{"compound": "Sn₂HfGeN₄", "space_group": "No. 8", "system": "Sb_Ge center, 1 in 4", "method": "BLYP", "net spin moment of the cell [μB]": 0.967, "largest spin moment on one atom [μB]": 0.172}